GGA-PBE gives SiSn in P63mc (+1% uniaxial strain along [1-100]) a cell volume per atom of 28 Å³ per atom.